PBEsol+U+V (U and V by linear response) predicts that CuBeO2 [P42/mmc] (element: Cu) has a largest atomic magnetic moment from PBEsol+U+V of 0.66 Bohr magnetons. DFT-r2SCAN predicts that Cu3MoO3 [P4mm] has a ΔEf of -1.14 eV atom⁻¹. DFT-r2SCAN predicts that L21 Ni₂ZnGe has an average volume per atom of 11.8 Å³ per atom. DFT-r2SCAN gives scandium monosilicide [I4₁/amd, #141] (nonmagnetic calculation) an average volume per atom of 18.0 Å³ per atom. r2SCAN+rVV10 predicts that Pd₃SnO₅ [Pmmm, #47] (remark: the magnetic order is undecided) has a magnetic moment of 0.10 μ_B/atom. r2SCAN+rVV10 predicts that ScNbOSe₃ [P-1, #2] has a crystallographic density Dx of 5.63 g cm⁻³, a decomposition energy (negative if stable) of 65 meV/atom, a cohesive energy (E_coh) of 5.48 eV atom⁻¹ and a total density of states (TDOS) at EF of 0.26 per eV per atom. DFT-r2SCAN predicts that V₃Fe₃Sn₄ [P4/mmm, #123] has an average volume per atom of 18.1 Å³ per atom. r2SCAN+U gives LiMo₂O₄ [Cc, #9] a magnetic moment of 0.00 μ_B/atom. r2SCAN+rVV10 predicts that CuCoCr2Te6 [I41/amd] has a largest site-resolved magnetic moment of 3.00 Bohr magnetons, a μ0M of 0.00 T, a magnitude of the spin polarisation of the Fermi-level density of states of 0.00 % and an energy gain of the FM state over the most stable alternative spin configuration of -5 meV per magnetic atom. DFT-HSE06 gives disilicon dinitride oxide [Cmc2₁, #36] a theoretical electronic band gap of 6.68 eV. r2SCAN+DMFT at 600 K with a fixed double counting gives Sc₃Co₄Pd₂In₃ [P-3m1, #164] (double counting: fixed, bands: r2scan, kelvin: 600) a magnetic-ion contribution to the states at the poorer edge of the DMFT gap (0 if there is no gap or a wide band sets it) of 0.00 %. r2SCAN+rVV10 gives Al₄As₂Se₃ [Cmc2₁, #36] a magnetic moment of 0.00 μ_B/atom.